Simulation summary

When the etch step (*Si)2(*SiH)SiH + H(g) → (*Si)(*SiH)SiH2 + *Si (H• breaking the Si-Si back bond; doped with P; P in place of a subsurface Si, two bonds from the site) on dimerized Si(100)-(2×1) with one terminal Si-H bond per dimer atom (in-plane cell area of 1.18 nm²) is calculated with r2SCAN+rVV10 (remark: for very heavy doping, and the dopant's effect is uncertain by about 0.1 eV), the change in surface-normal dipole per cell with products adsorbed vs. the pre-reaction surface (outward positive) is -0.20 e Å.
When the etch step (*O)2SiF2 + MeOH(g) → (*O)SiF2(OCH3) + *OH (MeOH breaking the Si-O back bond; once the site has reacted with 1 HF) on amorphous SiO2 surface bearing 4.1 OH per square nanometer (1.45 nm² slab cell, reaction at the Si with starting bonds of 1.57 and 1.58 Å to F and 1.59 and 1.61 Å to O, of which the 1.61 Å one is cleaved) is calculated with r2SCAN+rVV10 (remark: one patch of a glass that a learned potential made; one site of one small amorphous model; the surface is metastable, as it has a lower form), the change in surface-normal dipole per cell with products adsorbed vs. the pre-reaction surface (outward positive) is 0.08 e Å.